OH-terminated amorphous HfO2 (6.7 OH nm⁻²), HfCl4 adsorbed on a full inhibitor layer of butanethiol (bound by BuSH + OH* → C4H9S* + H2O; 3.3 per nm²), A = 1.19 nm², P = 10 Pa; transition-state theory on r2SCAN+rVV10 (remark: not checked against measurements; one patch of a glass that a learned potential made; with estimated vibrations); log10 of the equilibrium site occupancy (fraction of sites) by the intact molecule at 250 °C, neglecting reactions: -0.2
AlH3I(a) → AlH2I(a) + H(a) on the Al-terminated (110) face of Al3Ti; rev-vdW-DF2; dTS(Al-H), breaking bond: 2.10 angstrom; magnitude of the TS imaginary frequency with the slab atoms held fixed: 210 cm⁻¹; q_Bader(ads) at the TS: -1.63 e; E_ZPE(TS) − E_ZPE(IS): -0.06 eV